[PBE+D3(BJ)] monoclinic TaHfSi₂O₈ (space group C2/m): B_0 = 63 GPa
[SevenNet-0 (machine-learned potential)] trigonal Ga₂BiLaO₆ (space group P-3m1): B_0 = 144 GPa
[MS2] rock-salt HfC (space group Fm-3m): B_0 = 257 GPa; vs experiment: bulk modulus = 242 GPa (B1 NaCl, 298 K)
[PET-OMat-S (machine-learned potential)] orthorhombic Sn₂Au₂CuAg (space group Cmcm): B_0 = 85 GPa
[PBE] tetragonal Ga₃As₂Bi (space group I-4m2): B_0 = 49 GPa
[PET-OMat-S (machine-learned potential)] Ni3Pd (space group P-3m1): B_0 = 188 GPa
[PET-OMat-S (machine-learned potential)] In2ScAlN4 (space group Pm): B_0 = 138 GPa
[PET-OMat-S (machine-learned potential)] trigonal AlCuTi (space group P3m1): B_0 = 97 GPa
[PET-MAD-S 1.6 (machine-learned potential)] STiO4 (space group Cmmm): B_0 = 172 GPa
[PET-OMat-S (machine-learned potential)] orthorhombic MoZr₂HfO₈ (space group Pmm2): B_0 = 172 GPa
[SevenNet-l3i5+D3(BJ) (machine-learned potential)] rhombohedral AlGaLi₂Ge₂ (space group R3m): B_0 = 70 GPa
[rev-vdW-DF2] hexagonal Ba₃SeTe₂ (space group P-6m2): B_0 = 33 GPa